First-principles data

RbCsI2, film with its surfaces parallel to the (11-20) planes, film thickness ~11 Å, {110}-oriented with respect to the parent cubic axes; DFT-LDA; calculated band gap 3.2 eV
GaAlSc2Mg2O8 (#6); rSCAN; calculated band gap 4.3 eV
Sn2Zr2SSe7 (#8); PBE+D3(BJ); calculated band gap 0.0 eV
LiInTe2 (lithium indium telluride) (#123), neutral Te-site vacancy (VTe) (next to 4 In and 2 Li), 32-atom host supercell; DFT (PBEsol) (remark: doubtful); density of states within about 0.4 eV of the Fermi level 0.397 states/eV per atom
Pd2GeSi (#31), (100)-oriented surface, 7.0 Å thick film; DFT (PBEsol); density of states within about 0.2 eV of the Fermi level 0.403 states/eV per atom
Zr3S2Se4 (#164), neutral Zr-site vacancy (VZr) (next to 6 Se), relative to the pure elements, supercell of 36 atoms; DFT-LDA (remark: doubtful: it includes the strain energy of another functional's geometry); formation energy 7.5 eV
MoNb7N8 (#25); DFT (r2SCAN); lattice constant a 2.959 Å; lattice constant b 11.17 Å; lattice constant c 5.119 Å
RuCoAl4 (R-3m), (11-20) surface, 4.1 Å film; DFT (PBEsol); work function 4.3 eV